First-principles data

We ran r2SCAN on a (11-20) slab of rhombohedral indium gallium selenide (InGaSe3) [R3c] (6.8 Å slab) (remark: doubtful: it includes the strain energy of another functional's geometry) and found that its E_surf is 0.22 J/m². When tetragonal C1 N2 Nb4 [I-4m2] is calculated with PBE, the calculated VBM–CBM gap is 0.00 eV. We ran GFN1-xTB (tight binding) on orthorhombic ordered Ga0.5Al0.5As0.25P0.75 [Fmm2] and found that its K0 is 62 GPa. We ran RPBE+D3 on the (100) surface of Au4N3F3 [C2] (13.4 Å film) and found that its calculated VBM–CBM gap is 0.16 eV.